PBEsol run on FeB-type TiSi (Pnma), (001) surface, 7.4 Å film finished: surface energy = 2.71 J/m²
LDA run on C (C2/m), neutral C vacancy (site 2 of 2), 36-atom cell (remark: doubtful: the moment doesn't fit the electron count, so bands are partly filled on this k-mesh) finished: net spin moment of the cell = 0.768 μB, largest spin moment on one atom = 0.085 μB
PBE run on (11-20)-oriented Al3As2Sb surface (P3m1, #156), 6.2 Å film (remark: doubtful: it includes the strain energy of another functional's geometry) finished: surface energy = 0.65 J/m²
PET-OMat-S (machine-learned potential) run on SnGeSe2 (Pm, #6) finished: volume = 26.6 Å³ per atom
PBE run on HgCu2I4 (P-42m, #111) finished: energy of formation = -0.34 eV per atom
PBE run on BaAl4 (I4/mmm), (100) surface, 13.6 Å film (remark: doubtful: it includes the strain energy of another functional's geometry) finished: surface energy = 0.76 J/m²
PBEsol run on (1 0 0)-oriented Pd2GeSi surface (Pmn21, #31), 7.0 Å film finished: work function = 4.56 eV
HSE06@PBE run on Cd2TeSe (P-4m2, #115), point defect V_Te^{0}, 32-atom cell finished: calculated widest gap near the Fermi level = 1.326 eV, calculated gap between filled and empty levels = 1.326 eV